r2SCAN molecular dynamics run on α-cristobalite SiO₂(101) with 4.9 F per square nanometre, onto which 0.6 HF per square nanometre were added, recoil ejection of OH from the surface, OH launched as a whole with 8.219 eV along the outward normal, its O having 1 bond to surface Si and lying 0.61 Å below the outermost atom, 1.63 nm² surface cell, T = 0 K, single trajectory finished: OH center-of-mass kinetic energy along the surface normal at 5.74 fs = 6.76 eV, OH center-of-mass kinetic energy along the surface normal at 12.31 fs = 4.38 eV, OH center-of-mass kinetic energy along the surface normal at 20.28 fs = 2.43 eV, OH center-of-mass kinetic energy along the surface normal at 31.49 fs = 1.15 eV, OH center-of-mass kinetic energy along the surface normal at 47.81 fs = 0.55 eV, OH center-of-mass kinetic energy along the surface normal at 70.31 fs = 0.37 eV
HSE06 hybrid DFT run on hexagonal GaN, complex formed by Fe replacing Ga and P replacing N (Fe_Ga–P_N), charge +1, spin 2, about C3v symmetry, nucleus: Ga with 4 N at 1.94 to 1.99 Å, 4.76 Å from the atom with the most spin (remark: may be spin-contaminated) finished: ⁶⁹Ga quadrupolar coupling constant CQ = 11.5 MHz, η = 0.00, N↑ − N↓ in the atom's Voronoi cell = 0.002 electrons, p-projected spin magnetization within the atom's PAW sphere = 0.002 electrons
PBEsol on HSE06 geometries run on monoclinic HfO₂ in No. 14, complex formed by Ca replacing Hf and Ta replacing Hf (Ca_Hf–Ta_Hf), charge -2, spin 1/2, about C1 symmetry, nucleus: Ca with 7 O at 2.21 to 2.42 Å, part of the defect, 3.28 Å from the atom with the most spin (remark: the isotropic part lacks core polarization) finished: A_iso(⁴³Ca) = -0.08 MHz, anisotropic ⁴³Ca hyperfine constant b (A∥ = a + 2b) = -0.12 MHz
r2SCAN meta-GGA run on beta-Si3N4 in P63/m, B on Si's site next to C on Si's site, net spin 1 μB at charge -2 and 0 μB at charge -3 (remark: the pair isn't bound at some charges; this method missed its lab check) finished: (2−/3−) level relative to the valence band maximum = 4.23 eV, (2−/3−) level's depth below the conduction band minimum = 0.76 eV
HSE06 hybrid DFT run on hexagonal La₂O₃ in No. 164, complex formed by Al replacing La and a H interstitial defect (Al_La–Hᵢ), charge 0, spin 1/2, about C1 symmetry, nucleus: La with 7 O at 2.33 to 2.80 Å and 1 H at 2.69 Å, with the most spin (remark: this charge is never the stable one; the cell is far too small for this state; the isotropic part lacks core polarization) finished: ¹³⁹La Fermi contact hyperfine coupling = 53.0 MHz, lanthanum-139 axial hyperfine parameter b (with A∥ = a + 2b) = 10.5 MHz
r2SCAN+rVV10//rev-vdW-DF2 run on elementary step NbCl₅* → NbCl₄* + Cl* on NbSi₂(101̄2) (Si termination) with CH₃ pre-adsorbed at 6.5 per nm², slab area 1.53 × 10⁻¹⁴ cm² per cell (remark: the same calculation in rev-vdW-DF2 missed its lab check on clean surfaces' barriers; the surface itself rearranges; includes a transfer of charge that depends on the cell, and is probably overstated; the layer rearranges into a higher form than its reference, and a lower one may exist; may include a further rebuilding of the surface; getting through the layer probably has a higher barrier) finished: activation energy from the adsorbed reactant = 1.16 eV
HSE06 on r2SCAN geometries run on amorphous In-Zn oxide (In:Zn = 1:1), Zn atom (neighbours O at 1.82, 1.86 and 2.00 Å; nearest metal Zn at 2.81 Å; 2.62 Å from the defect) at an O vacancy (charge +2; the missing O was bonded to 1 In and 3 Zn; nearest metals In at 1.9 Å, Zn at 2.2 Å, Zn at 2.6 Å, Zn at 3.0 Å and Zn at 3.3 Å) (remark: such values missed their lab check; a learned potential made the glass; includes a lasting rearrangement of the glass) finished: ⁶⁷Zn C_Q = 54.6 MHz, quadrupole asymmetry parameter η = 0.71
ωB97M-V/SMD//B3LYP-D4 run on Si-H bond scission in SiH₂(SiH₃)-H by F⁻ and NH₄⁺ in aqueous solution (model of silicon), 3 more waters included explicitly, 1 mol dm⁻³ etchant with its components already associated, proceeds associatively (remark: this method missed its lab check; the change with temperature is unreliable) finished: Gibbs free energy of activation ΔG‡ at 80 °C for the greatest climb from the reactants or any previously reached minimum = 100.0 kJ/mol, log10 of the reaction rate per bond in 1/s from the Eyring equation at 80 °C with the preassociated etchant complex at 1 M = -1.9
ωB97X-D3(BJ) run on reactant complex of the gas-phase ligand exchange Zr(N(CH3)2)4 + SiH2Cl2 → Zr(N(CH3)2)3Cl + SiH2ClN(CH3)2, in the singlet electronic state finished: Zr–N distance (bond broken in the reaction) = 2.36 Å, MBO of the Zr–N bond that breaks in the reaction = 0.33, Si–Cl distance (bond broken in the reaction) = 2.10 Å, MBO of the Si–Cl bond that breaks in the reaction = 1.01, Zr–Cl separation for the bond created by the reaction = 3.01 Å, Zr-Cl Mayer bond order (bond formed by the reaction) = 0.27
rev-vdW-DF2//r2SCAN+rVV10 run on clean Y₂O₃(111) slab with the bixbyite structure, ligand transfer O* + MoF6 → O-MoF5* + F*, which hands F to a top Y atom (originally bonded to 5 O), periodic surface cell, 1.94 nm² in area (remark: not checked against measurements; a higher saddle may lie on the way; the barrier may be largely the molecule's release from another site) finished: forward activation barrier starting from the adsorbed reactant = 0.67 eV, energy of the TS referenced to the separated reactants = -2.17 eV
HSE06 on r2SCAN geometries run on a-In–Ga–Zn–O with cation ratio In:Ga:Zn = 1:4:1, Ga atom (bonded to 5 O; to 6 O without the defect; 3.25 Å from the defect) at an O vacancy holding one H (charge -1; as H on metal; the missing O was bonded to 1 In, 2 Ga and 1 Zn; nearest metals Zn at 2.1 Å, In at 2.2 Å, Ga at 2.2 Å, Ga at 2.8 Å and Zn at 3.1 Å) (remark: such values missed their lab check; a learned potential made the glass; it may ionize in a larger cell; metals trap two of the electrons, and in HSE06 such forms are almost never as stable as charge +1) finished: C_Q(⁷¹Ga) = 17.8 MHz
DD-RSH-CAM run on monoclinic Al₇BN₈ in No. 8, Sr replacing B (Sr_B), ordered alloy finished: nearest-neighbour Sr–N distance, charge state -1 = 2.35 Å, off-center displacement of Sr (charge state -1) = 0.13 Å
ωB97X-D3(BJ) run on gaseous BMe2(OPh)⁺, doublet, cation of: dimethyl(phenoxy)borane finished: zero-point energy = 4.706 eV
B2GP-PLYP-D3(BJ)//ωB97X-D3(BJ) run on the gas-phase dissociative electron attachment e⁻ + Te(OH)(OtBu) → Te(OH)⁻ + OtBu (remark: not checked against measurements) finished: thermochemical threshold Eth(0 K) = 0.77 eV
ωB97M-V/SMD//B3LYP-D4 run on Hf–O bond cleavage in Hf(OH)₂F-OHf(OH)₃ (a cluster model of HfO₂) by H₂O₂ in aqueous solution with the reagent's O–O bond left intact, 3 extra explicit H2O, [etchant] = 1 M, incoming ligand coordinates to the metal first (remark: this method missed its lab check; the metal has fewer neighbors than in many solids, so may react far more easily than its film; the metal may hold too few waters; ωB97M-V's barriers on metals are below measured ones; forms with a further bridge, which can be much lower, were left out) finished: Gibbs free energy of activation ΔG‡ at 25 °C for the greatest climb from the reactants or any previously reached minimum = 64.5 kJ/mol, log10 of the Eyring rate constant per bond (s⁻¹) at 25 °C and 1 M etchant = 1.5
r2SCAN with a full core hole run on amorphous indium zinc oxide with an atomic In:Zn ratio of 2:1, O atom (neighbours In at 2.17 Å (which has 6 O), In at 2.20 Å (3 O), In at 2.23 Å (6 O), In at 2.34 Å (6 O); 3.5 Å from the defect) at an O vacancy (charge 0; the missing O was bonded to 3 In; nearest metals In at 1.7 Å, In at 1.8 Å, In at 2.8 Å, In at 3.3 Å and In at 3.7 Å), broadening of 1 eV, energy axis shifted so the ZnO peak matches experiment (remark: such values missed their lab check; a learned potential made the glass) finished: O K-edge absorption threshold (taken at a cross-section of 0.25 Mb) = 530.98 eV, O K-edge XAS centroid (528–548 eV) = 537.95 eV, location of the 1st of 3 maxima in the O K-edge absorption cross-section = 533.2 eV, position of the 2nd of 3 oxygen K-edge absorption peaks = 536.6 eV, energy position of peak 3 of 3 in the O K-edge absorption spectrum = 538.6 eV
B3LYP-D4/C-PCM run on second transition state in the aqueous cleavage of the Si-H bond of Si(SiH3)3-H (a cluster model of silicon) by OH⁻, 2 further explicit waters, etchant at 1 mol/L, associative path; at this point: Si-H breaks finished: Si(central)–H(leaving) bond length = 2.299 Å, unsigned wavenumber of the imaginary mode = 80 cm^-1
HSE06 hybrid DFT run on O on N's site with added H near the interface of Si3N4 on the polar faces of GaN, at a depth of 3.9 Å in GaN, measured from interface 1 between its Ga face (0001) and Si₃N₄ (remark: one site in one model; not checked against measurements) finished: energy of reaction for passivation, with the atomic chemical potential fixed by H₂ molecules and EF at the centre of the GaN band gap (negative if energy is released) = 1.03 eV
harmonic transition-state theory on rev-vdW-DF2 run on the reaction SiH2Cl2* → SiH2Cl* + Cl* on Si-terminated MnP-type RhSi(011) (axes b < a < c) precovered with 4.4 PF3 per nm², 1.58 nm² cell (remark: this method missed its lab check on clean surfaces' barriers) finished: log₁₀ of the forward rate constant kf (s⁻¹) at 200 °C = -4.0, log₁₀ of the forward rate constant kf (s⁻¹) at 300 °C = -1.3, log₁₀ of the forward rate constant kf (s⁻¹) at 400 °C = 0.5, log10 of the site-normalized backward rate constant in s⁻¹ at unit coverages, 300 °C = -3.3, common logarithm of the reaction probability per surface collision from the gas phase at 300 °C, layer blocking not included = -14.7
r2SCAN meta-GGA run on amorphous Ga-Zn oxide (Ga:Zn = 1:5), Ga atom (neighbours O at 1.84, 1.89 and 1.91 Å; nearest metal Ga at 2.76 Å; 1.7 Å from the defect) with the most spin in its sphere at an O vacancy (charge +1; the missing O was bonded to 1 Ga and 3 Zn; nearest metals Ga at 1.7 Å, Zn at 2.0 Å, Zn at 2.6 Å, Zn at 2.8 Å and Ga at 3.2 Å) (remark: a learned potential made the glass; this form is never the stable one in HSE06) finished: spin-up minus spin-down s-electron count in the atomic PAW sphere = 0.104 electrons, p-projected spin density integrated over the atomic PAW sphere = 0.116 electrons, spin-up minus spin-down d occupation in the atom's PAW sphere = 0.006 electrons
r2SCAN+rVV10 run on non-crystalline La₂Si₂O₇, one He atom, at one cell's bottleneck, in a ring of 3 La, 1 Si and 4 O atoms, centred 1.54 Å from the nearest atom of the undisturbed glass, closest contact He to O 2.30 Å (remark: not checked against measurements; a learned potential made the glass; bonds of the glass change) finished: activation energy of permeability (peak of the lowest-barrier path across the glass, gas-phase reference) = 0.89 eV, overall diffusion barrier along the optimal minimum-energy path (MEP) through the glass, referenced to the lowest-energy site = 0.93 eV, ZPE-corrected minus uncorrected permeation barrier = 0.06 eV
r2SCAN meta-GGA run on 4H-CSi, complex formed by Mg replacing Si and a C interstitial (Mg_Si–Cᵢ), Si site with quasi-cubic stacking, spin magnetic moments of 0 μB in the +2 charge state and 1 μB in the +1 charge state, with the +1 state in a metastable atomic configuration (remark: the same atoms are lower as another defect; such values missed their lab check) finished: spectral width of the emission at T = 0 K (e⁻ capture, initial q = +2) = 0.37 eV
r2SCAN+rVV10 on rev-vdW-DF2 geometries run on clean wurtzite ZnO(101̄0) slab, ordered monolayer of the phosphonic acid C11H26NO3P (R-PO(OH)2 → RPO3H* + H*, R = 11-aminoundecyl, H* on a surface anion) (remark: this kind of calculation missed its lab check; at one density or more, a proton has passed between the heads, so the equation gives their average form; at one density or more, protons moved, so the layer isn't quite the equation's product) finished: grafting density giving the lowest per-molecule energy (of 2.39, 2.98 and 3.98) = 2.39 molecules/nm²
r2SCAN meta-GGA run on IrSi in Pnma, Re migration by the vacancy mechanism, on Ir's site, paired with a vacancy of Ir, axes b < a < c, rich limits set by the pure elements or spontaneous vacancies, ignoring other compounds (remark: this method missed its lab check; diffusion in real samples may be far faster) finished: diffusion activation energy at the equilibrium vacancy concentration under Ir-rich conditions = 4.77 eV, diffusion activation energy at the equilibrium vacancy concentration under Si-rich conditions = 3.31 eV